Formula; Symmetry; Case; Method; Remark; Result
Al (aluminium); Fm-3m; (310) cleavage, stepped cleavage surface, 6.31 Å × 7.98 Å surface cell; PBEsol on rescaled r2SCAN geometries; not checked against measurements; relaxed W_sep (two-surface total, lowest-energy r2SCAN geometry found) 2.37 J m⁻²
Co; P63/mmc; cleavage through a sheet of S on Co sites in the (0001) plane, 4.78 S per nm² or 1 per 4 primitive cells of the plane, neutral cell, cut between atomic planes 1.98 Å apart; RPBE on rescaled PBEsol geometries; not checked against measurements; relaxed work of separation W_sep (both surfaces combined) 2.34 J m⁻²
Ru (ruthenium metal); P63/mmc; (0001) cleavage through a layer of substitutional Al on Ru sites, 3.95 Al atoms/nm² (1 per 4 primitive surface cells), charge-neutral supercell, cleaved between atomic layers 2.13 Å apart; r²SCAN; not checked against measurements; relaxed work of separation W_sep (both surfaces combined) 5.19 J m⁻²
TiN (titanium mononitride); Fm-3m; (110) cleavage, both surfaces Ti–N terminated, initial interplanar distance 1.50 Å at the cleavage plane; r²SCAN; "not checked against measurements; r2SCAN probably overstates the clean faces' magnetism"; "relaxed work of separation W_sep in the 1×1 surface cell (both surfaces combined) 5.96 J m⁻²; unrelaxed cleavage energy (total for both faces) 6.62 J m⁻²; maximum traction under rigid separation 47.1 GPa; displacement jump at peak traction 0.54 Å; rigid decohesion energy per bond crossing the cleavage plane 1.31 eV"
TaN (tantalum mononitride); P-6m2; (10-10) cleavage, structure type: WC, bulk layer spacing at the cut: 1.70 Å, terminations of the two faces: N/Ta; r²SCAN; not checked against measurements; "relaxed work of separation W_sep in the 1×1 surface cell (both surfaces combined) 4.19 J m⁻²; unrelaxed cleavage energy (total for both faces) 6.96 J m⁻²; maximum traction under rigid separation 62.8 GPa; displacement jump at peak traction 0.51 Å; rigid decohesion energy per bond crossing the cleavage plane 1.84 eV"
MoSi2 (moly disilicide); I4/mmm; (101) cleavage, C11b-type, Si/Si cleavage, interplanar distance 0.98 Å at the cut; PBEsol on rescaled r2SCAN geometries; not checked against measurements; "relaxed work of separation W_sep in the 1×1 surface cell (both surfaces combined) 5.01 J m⁻²; unrelaxed cleavage energy (total for both faces) 5.31 J m⁻²; maximum traction under rigid separation (estimated at the r2SCAN peak-traction opening) 39.3 GPa"
Rh (metallic rhodium); Fm-3m; (110) cleavage, fracture between adjacent planes of atoms initially 1.34 Å apart; PBEsol on rescaled r2SCAN geometries; "not checked against measurements; may be of another magnetic state"; "relaxed work of separation W_sep in the 1×1 surface cell (both surfaces combined) 5.81 J m⁻²; unrelaxed cleavage energy (total for both faces) 6.05 J m⁻²; maximum traction under rigid separation (estimated at the r2SCAN peak-traction opening) 36.8 GPa"
RuAl (ruthenium monoaluminide); Pm-3m; (110) cleavage, both surfaces Ru–Al terminated, initial interplanar distance 2.11 Å at the cleavage plane; r2SCAN+rVV10 on r2SCAN geometries; "not checked against measurements; r2SCAN probably overstates the clean faces' magnetism"; "relaxed work of separation W_sep in the 1×1 surface cell (both surfaces combined) 5.45 J m⁻²; unrelaxed cleavage energy (total for both faces) 5.46 J m⁻²; maximum traction under rigid separation (estimated at the r2SCAN peak-traction opening) 36.7 GPa"